First-principles data

Q: What does AM05 give for Zn_{Mg} (14-fold site) in YMg3Ca2 in P4/mmm, no. 123 (1 in 12)?
A: The density of states within about 0.4 eV of the Fermi level is 0.916 states/eV per atom.

Q: What does OFR2 give for BaMg2Au2 in I4/mmm?
A: The density of states within about 0.4 eV of the Fermi level is 0.501 states/eV per atom.

Task: estimate the PBEsol result for Al_{Si} (site 2 of 3) in SrSi6 in Cmcm, no. 63 (1 in 36).
Answer: density of states within about 0.4 eV of the Fermi level 0.265 states/eV per atom

Task: estimate the HSE06 result for Ni2Co2TiZr3Ge4 in Pm, no. 6.
Answer: density of states within about 0.4 eV of the Fermi level 0.415 states/eV per atom and energy of mixing from Zr2CoNiGe2 and Ti2CoNiGe2 in the Pmc21 structure 6.575 meV/atom

Task: estimate the r²SCAN result for Zn4Ni2Ir in I4/mmm, no. 139.
Answer: density of states within about 0.4 eV of the Fermi level 0.352 states/eV per atom

Q: What does N12 give for Co3Fe2Pt4Mn in P2/m, no. 10?
A: The density of states within about 0.4 eV of the Fermi level is 1.262 states/eV per atom, the spin polarisation near the Fermi level is -38.86 % and the largest spin moment on one atom is 3.147 μB.

Task: estimate the HSE06 result for Zn2AuPd8 in Immm, no. 71.
Answer: density of states within about 0.4 eV of the Fermi level 0.606 states/eV per atom

Q: What does PBEsol give for Ru_{Al}^{0} (next to 8 Al, 4 Co, 1 Cu and 1 Ru) in Al3CuCo3Ru in P4mm, no. 99 (32-atom cell)?
A: The density of states within about 0.4 eV of the Fermi level is 0.795 states/eV per atom, the spin polarisation near the Fermi level is -48.44 %, the net spin moment of the cell is 15.72 μB and the largest spin moment on one atom is 1.690 μB.